{"compound": "Pd(111)-supported Pd3Au with an applied strain of −2% at 20 °C", "method": "RPBE", "d-band centre [eV]": -1.80, "lowest exchange energy with the second layer [eV]": 0.35, "CO adsorption energy [eV]": -1.51}